First-principles data

Zr4GaSnC2 (P-6m2) by r²SCAN -> E$_{f}$ -0.9 eV/atom
PtCu3Zn4 (Pmma), Ga substituting for Zn (site 2 of 2), 1 in 16 by PBEsol -> mean density of states in a window of roughly ±0.4 eV centred on E$_{F}$ 0.297 states/eV per atom
Hf3SnSe8 (P2/m), sheet, 1 layer by SCAN+rVV10 -> E$_{f}$ -1.1 eV/atom
FeTa$_{4}$P (P4/mcc), neutral iron vacancy (V$_{\mathrm{Fe}}$), 24-atom supercell by r²SCAN -> mean density of states in a window of roughly ±0.4 eV centred on E$_{F}$ 0.766 states/eV per atom
Ga5Al3Te3Se5 (P3m1), In substituting for Ga (site 4 of 5), 1 in 15 by r2SCAN+D4 -> calculated width of the largest electronic gap close to E$_{F}$ 0.919 eV, calculated occupied-unoccupied gap 0.919 eV
Al$_{4}$Cr$_{3}$ (I4/mmm) by optB86b-vdW -> mean density of states in a window of roughly ±0.2 eV centred on E$_{F}$ 0.477 states/eV per atom, degree of spin polarisation around E$_{F}$ -16.43 %, largest local magnetic moment (spin contribution) 1.876 Bohr magnetons
PbLaO$_{2}$Cl (P2$_{1}$/m) by SCAN (remark: doubtful: it includes the strain energy of another functional's geometry) -> E$_{f}$ -2.6 eV/atom
CrIn$_{2}$O$_{6}$ (I-42m) by evGW0@PBEsol -> calculated band gap 3.2 eV